r2SCAN meta-GGA run on ruthenium aluminide (Pm3̄m, #221), isolated 0.84 nm thick (110) slab, 4 atomic layers (remark: magnetic here, unlike the bulk, perhaps spuriously) finished: separation of atomic planes 1 and 2 from the top after relaxation = 2.097 Å, separation of atomic planes 2 and 3 from the top after relaxation = 2.092 Å, separation of atomic planes 3 and 4 from the top after relaxation = 2.097 Å
RPBE on r2SCAN+rVV10 geometries run on one Y atom on free-standing monolayer h-BN with a four-atom hole (one N and its three neighbours) whose 6 rim atoms each carry one H (remark: not checked against measurements) finished: Eb for penetration through the sheet, from the landing site = 1.04 eV, permeation barrier across the sheet, referenced to the lowest-energy site = 0.91 eV
rev-vdW-DF2 run on AlBrI adsorbed on Al/Sc-terminated Al3Sc(111) finished: net QTAIM charge on the adsorbate = -0.57 e, work function change upon adsorption at one adsorbate per 1.16 nm² = 0.40 eV, highest harmonic wavenumber of the adsorbate = 414 1/cm
r2SCAN meta-GGA run on N_O defect in a-In-Ga-Zn-O with a cation ratio of In:Ga:Zn = 4:1:1, at an O site originally bonded to Ga at 1.82 Å, In at 2.11 Å, In at 2.17 Å (remark: a learned potential made the glass; not checked against measurements, and a related check on crystals missed; a single hole may be bound too weakly; one site in one model) finished: effective U of the defect = 0.66 eV
HSE06 on r2SCAN+rVV10 geometries run on free-standing Hf₀.₅Zr₀.₅O₂ slab (parent phase: monoclinic P21/c, orientation: (1̄01), cation layers: 8), Hf and Zr in alternate planes, in-plane lattice relaxed, with areas as cut, bare (remark: this method missed its lab check; the k-mesh can miss a band edge) finished: ionisation energy I from bulk Ev (mean of top and bottom faces) = 7.51 eV
HSE06 on r2SCAN geometries run on glassy InGaZnO₄, Ga atom (bonded to 4 O; 2.96 Å from the defect) at an O vacancy holding one H (charge -1; as H on metal; the missing O was bonded to 3 In and 1 Ga; nearest metals In at 1.6 Å, In at 1.8 Å, In at 2.2 Å, Zn at 3.5 Å and Ga at 3.6 Å) (remark: such values missed their lab check; a learned potential made the glass; metals trap two of the electrons, and in HSE06 such forms are almost never as stable as charge +1) finished: ⁷¹Ga C_Q = 22.0 MHz
r2SCAN+rVV10 run on tetragonal (P42/nmc) Hf0.5Zr0.5O2 with Y on 12.5% of the cation sites and compensating vacancies on 3.12% of the O sites, clamped to the polar phase's (001) plane at 0% biaxial strain, in its own lowest orientation, one quasi-random Hf14Zr14Y4O62 cell (remark: the tetragonal cell is distorted, and is tetragonal only on average) finished: effective CN of O = 3.4, average length of bonds to O = 2.157 Å
r2SCAN ΔSCF on r2SCAN+rVV10 geometries run on Ru(0001) surface with a 1/4 ML p(2×2) oxygen adlayer in hcp hollow sites, surface O atom (bonded to 3 Ru, and to Ru of the adsorbate; 0.2 Å above the adsorbate-free surface's top heavy atom) beside the adsorbed product of the step RuCp2 → Ru(C5H5)* + C5H5*, coverage 0.99 per nm² (remark: its lab check passed, but had no case like this; the product may have lower forms) finished: BE(O 1s) relative to the Fermi edge with single-line experimental calibration = 530.89 eV